DFT-r2SCAN gives a (110) slab of CaSnSe$_2$ (calcium tin selenide) in #123 a molecular H$_2$ adsorption energy (DFT, r2SCAN) of -0.10 eV.
DFT-r2SCAN predicts that a (111) slab of Gd$_2$Mo$_2$O$_7$ (gadolinium molybdenum oxide) in #227 has a molecular H$_2$ adsorption energy (DFT, r2SCAN) of -0.20 eV.
DFT-r2SCAN gives a (100) slab of cubic antiperovskite Ca$_3$BiN a molecular H$_2$ adsorption energy (DFT, r2SCAN) of -0.12 eV.
DFT-r2SCAN gives a (211) slab of YMg$_4$Ga$_2$ intermetallic in #136 a molecular H$_2$ adsorption energy (DFT, r2SCAN) of -0.21 eV.
DFT-r2SCAN gives a (110) slab of thortveitite-type Cd$_2$V$_2$O$_7$ a molecular H$_2$ adsorption energy (DFT, r2SCAN) of -0.11 eV.
DFT-r2SCAN gives the (100) surface of Ho2Se3 in Fddd a molecular H$_2$ adsorption energy (DFT, r2SCAN) of -0.17 eV.
DFT-r2SCAN gives a (10-14) slab of PbSnTe$_2$ (lead tin telluride) in #166 a molecular H$_2$ adsorption energy (DFT, r2SCAN) of -0.07 eV.
DFT-r2SCAN predicts that a (010) slab of MgAl$_2$SiN$_4$ in #31 has a molecular H$_2$ adsorption energy (DFT, r2SCAN) of -0.19 eV.
DFT-r2SCAN gives a (100) slab of P-Ti$_3$AlC a molecular H$_2$ adsorption energy (DFT, r2SCAN) of -0.42 eV.
DFT-r2SCAN predicts that a (0001) slab of Lu$_3$Tl intermetallic in #194 has a molecular H$_2$ adsorption energy (DFT, r2SCAN) of -0.16 eV.
DFT-r2SCAN predicts that the (001) surface of GdNi2Sn in Pmma has a molecular H$_2$ adsorption energy (DFT, r2SCAN) of -0.13 eV.
DFT-r2SCAN gives the (100) surface of Zr7N8 in Fm-3m a molecular H$_2$ adsorption energy (DFT, r2SCAN) of -0.14 eV.